DFT results

surface reaction BH<sub>3</sub>_ads → BH<sub>2</sub>_ads + H_ads on Mo(110) with 10.7 × 10¹⁴ cm⁻² of preadsorbed O, 1.12 nm² surface supercell by RPBE//rev-vdW-DF2 (remark: the layer rearranges into a higher form than its reference, and a lower one may exist; the layer rearranges into a lower form than its reference; the layer has a lower arrangement that the search missed) => E<sub>a</sub>,rev (from separately adsorbed products) 0.27 eV
reaction SiH3CH3* → CH3* + SiH3* on Si-terminated Mo3Si(110) precovered with 7.4 CH3 per nm², 1.35 nm² surface supercell by RPBE//rev-vdW-DF2 (remark: the layer rearranges into a lower form than its reference; the layer has a lower arrangement that the search missed; the layer rearranges into a higher form than its reference, and a lower one may exist) => E<sub>a</sub>,rev (from separately adsorbed products) 0.35 eV